First-principles data

When NH$_4$Y(C$_2$O$_4$)(SO$_4$)·H$_2$O (No. 14) is calculated with HSE06, the calculated E$_{gap}$ is 5.2 eV.
We ran r²SCAN on barium magnesium zirconium oxide (BaMg$_2$Zr$_2$O$_7$) (No. 139) and found that its calculated E$_{gap}$ is 3.7 eV.
We ran r²SCAN on lanthanum palladium copper phosphide (LaPdCuP$_2$) (No. 119) and found that its calculated E$_{gap}$ is 0.0 eV.
We ran HSE06 on PbV2Cl6 (P-31m) and found that its calculated E$_{gap}$ is 3.4 eV.
We ran r²SCAN on yttrium silver indium germanide (Y$_3$AgIn$_3$Ge$_2$) (No. 189) and found that its calculated E$_{gap}$ is 0.0 eV.
When Li2CuScO4 (I-4m2) is calculated with r²SCAN, the calculated E$_{gap}$ is 0.5 eV.
When C$_6$H$_{16}$N$_6$NiS$_2$ (No. 2) is calculated with HSE06, the calculated E$_{gap}$ is 3.4 eV.
We ran HSE06 on cadmium indium plutonium bromide (CdInPuBr$_6$) (No. 163) and found that its calculated E$_{gap}$ is 2.6 eV.
When Cu2CrTe4 (I-42m) is calculated with r2SCAN+rVV10, the calculated E$_{gap}$ is 0.0 eV.
When Na2CeTeO6 (R-3) is calculated with HSE06, the calculated E$_{gap}$ is 3.7 eV.
When rubidium potassium silver phosphide (RbKAgP) (No. 11) is calculated with HSE06, the calculated E$_{gap}$ is 1.8 eV.
When BCdHO$_3$ (No. 14) is calculated with r²SCAN, the calculated E$_{gap}$ is 3.4 eV.
When cesium selenide (Cs$_2$Se$_2$) (No. 55) is calculated with HSE06, the calculated E$_{gap}$ is 2.3 eV.
We ran r²SCAN on intermetallic Sr$_2$IrPd$_3$Sn$_4$ (No. 115) and found that its calculated E$_{gap}$ is 0.0 eV.
We ran r²SCAN on YAu2Zn6 (P4/mmm) and found that its calculated E$_{gap}$ is 0.0 eV.
We ran HSE06 on Cl₂HU (P6₃/mmc, no. 194) and found that its calculated E$_{gap}$ is 2.6 eV.
When CoTiI6 (C2/m) is calculated with r2SCAN+U+rVV10, the calculated E$_{gap}$ is 1.1 eV.
When thallium calcium copper chloride (Tl$_2$CaCuCl$_6$) (No. 123) is calculated with HSE06, the calculated E$_{gap}$ is 0.9 eV.
We ran HSE06 on Rb2K3IO6 (C2/m) and found that its calculated E$_{gap}$ is 3.5 eV.
When vanadium gold silicide (V$_{12}$Au$_3$Si) (No. 47) is calculated with r²SCAN, the calculated E$_{gap}$ is 0.0 eV.
We ran r²SCAN on Al$_3$Cu$_2$Hf$_2$IrZr (No. 38) and found that its calculated E$_{gap}$ is 0.0 eV.
When barium strontium iron oxide (BaSrFe$_4$O$_8$) (No. 44) is calculated with HSE06, the calculated E$_{gap}$ is 4.5 eV.
When H$_4$Pu$_2$Se (No. 166) is calculated with r²SCAN, the calculated E$_{gap}$ is 0.7 eV.
We ran HSE06 on K2Au2UTe4 (C2/m) and found that its calculated E$_{gap}$ is 0.9 eV.
When intermetallic RbEuBi (No. 129) is calculated with HSE06, the calculated E$_{gap}$ is 1.2 eV.
We ran r2SCAN+rVV10 on CeGeI$_6$ (No. 12) and found that its calculated E$_{gap}$ is 0.6 eV.
When barium strontium arsenide (Ba$_2$Sr$_3$As$_3$) (No. 193) is calculated with HSE06, the calculated E$_{gap}$ is 0.0 eV.
We ran HSE06 on sodium lithium arsenide (Na$_2$LiAs) (No. 194) and found that its calculated E$_{gap}$ is 1.1 eV.
Experiment gives AgPbS3Sb (P21/c) a band gap of 1.5 eV (freieslebenite). We ran HSE06 on freieslebenite (AgPbS$_3$Sb) and found that its calculated E$_{gap}$ is 1.3 eV.
We ran HSE06 on AsCu$_2$MnO$_6$ (No. 1) and found that its calculated E$_{gap}$ is 1.0 eV.
We ran HSE06 on NaBa2NpO6 (C2/m) and found that its calculated E$_{gap}$ is 3.1 eV.
We ran r²SCAN on intermetallic MgZrNiIr (No. 216) and found that its calculated E$_{gap}$ is 0.0 eV.